DFT results

| Compound | System | Method | Remark | O K-edge XANES peak height (absolute cross section, peak 1 of 2) [Mb] | X-ray absorption cross-section σ at the 2nd of 2 O K-edge peaks [Mb] |
|---|---|---|---|---|---|
| amorphous In-Ga-Zn oxide (In:Ga:Zn = 1:1:2) | O atom (neighbours Zn at 1.99 Å (which has 4 O), In at 2.07 Å (5 O), In at 2.13 Å (6 O), Ga at 2.25 Å (5 O)), defect-free, quenched sample 3, 1 eV broadening, energy scale calibrated to ZnO's measured peak | LAK with a full core hole on r2SCAN geometries | not checked against measurements; a learned potential made the glass | 1.07 | 0.77 |